{"compound": "Ca6Y4CoNi15GaSi3", "space_group": "P-1, no. 2", "method": "r2SCAN", "bulk modulus [GPa]": 103}
{"compound": "LaMnHfTiO6", "space_group": "P2/c, no. 13", "method": "r2SCAN", "enthalpy of formation [eV per atom]": -3.23}
{"compound": "GdCd7Zn8AsTe7Se8", "space_group": "Cm, no. 8", "system": "(201) surface plane", "method": "r2SCAN+rVV10", "surface energy γ [J m⁻²]": 0.53}
{"compound": "GdSn2TaV8O28", "space_group": "P2_1, no. 4", "method": "r2SCAN", "volume [A^3/atom]": 17.1}
{"compound": "Y2ZnTe4", "space_group": "Pnma, no. 62", "method": "HSE06", "calculated bandgap [eV]": 1.72}
{"compound": "ordered Sn0.25Ge0.75O2", "space_group": "Immm, no. 71", "method": "r2SCAN", "bulk modulus [GPa]": 234}
{"compound": "Zn2(N3)N", "space_group": "Pna2_1, no. 33", "method": "DD-RSH-CAM with spin-orbit coupling", "calculated bandgap [eV]": 4.92}
{"compound": "Co8Al7", "space_group": "P4/m, no. 83", "method": "r2SCAN", "mass density [g/cm3]": 6.43, "ΔE vs. competing phases [meV atom⁻¹]": 19, "cohesion energy [eV per atom]": 4.68, "D(E_F) [per eV per atom]": 0.28}